r2SCAN+U+rVV10 gives Rb3Na3CrBr8 (No. 12) a net moment of 0.3 μB per atom. DFT (r2SCAN) predicts that Sr3Ni2Rh7 (No. 166) has a net moment of 0.0 μB per atom. r2SCAN+rVV10 predicts that AgInAlSe4 (No. 82) has a net moment of 0.1 μB per atom. r2SCAN+U predicts that Mn3(P2O7)2 (No. 2) has a net moment of 0.6 μB per atom. DFT (r2SCAN) gives ZrFe6Sn6 (No. 191) a net moment of 0.0 μB per atom. DFT (r2SCAN) predicts that Mn3Se2S2 (No. 2) has a net moment of 0.0 μB per atom. DFT (r2SCAN) predicts that HfTi2Sn (P4/mmm) has a net moment of 0.0 μB per atom. DFT (r2SCAN) gives CoNi4Zn5 (P4/mmm) a net moment of 0.1 μB per atom. r2SCAN+U predicts that Ba2CuMoO6 (No. 139) has a net moment of 0.0 μB per atom. r2SCAN+U+rVV10 gives Rb3CuMn2Br9 (No. 164) a net moment of 0.6 μB per atom. DFT (r2SCAN) predicts that Fe2VAl (No. 123) has a net moment of 0.0 μB per atom. r2SCAN+rVV10 gives ZrICl2 (No. 63) a net moment of 0.0 μB per atom. r2SCAN+U predicts that ScCrF5 (No. 14) has a net moment of 0.6 μB per atom. DFT (r2SCAN) gives CoNiB2 (No. 38) a net moment of 0.0 μB per atom. DFT (r2SCAN) gives Fe5Pt3 (No. 12) a net moment of 2.1 μB per atom. DFT (r2SCAN) predicts that NiRh2IrAl4 (No. 166) has a net moment of 0.1 μB per atom.